Computed values

Calculations on the transition state in the aqueous cleavage of the Zr-N bond of Zr(OH)3-NHZr(OH)3 (a cluster model of the oxidised surface of a nitride of Zr) by acid hydrolysis with H3O⁺ (3 further explicit waters, etchant at 1 mol/L, hydrolysis; at this point: Zr-N breaks) with ωB97M-V/SMD//B3LYP-D4 yield a Zr-N Wiberg bond order (bond to the leaving group) of 0.04, an intrinsic atomic orbital charge on the central Zr of 1.79 e and an intrinsic atomic orbital charge on the leaving N of -0.95 e.